Calculated properties

- amorphous SiO2 with 4.1×10¹⁴ OH/cm², RuO4 adsorbed, slab cell with a surface area of 1.45 nm²: optB88-vdW//r²SCAN+rVV10 (remark: not checked against measurements; one patch of a glass that a learned potential made; the slab has a lower form) non-dissociative adsorption energy (negative if bound) -0.70 eV